Q: What does LAK ΔSCF on r²SCAN geometries give for an In atom (with a share of the trapped electrons; neighbours O at 2.15, 2.20, 2.25 and 2.29 Å; nearest metal In at 2.90 Å; 2.04 Å from the defect) at an O vacancy holding one H (charge -1; as H on metal; the missing O was bonded to 4 In; nearest metals In at 1.6 Å, In at 2.0 Å, In at 2.3 Å, In at 2.7 Å and In at 3.8 Å) in non-crystalline In–Ga–Zn oxide with [In]:[Ga]:[Zn] = 4:1:1 (remark: not checked against measurements; a learned potential made the glass; it may ionize in a larger cell; metals trap two of the electrons, and in HSE06 such forms are almost never as stable as charge +1; without the cell's charged background, about 0.2 eV higher per unit of positive charge)?
A: The In 3d core-level binding energy shift relative to the In average in the defect-free film is -0.23 eV.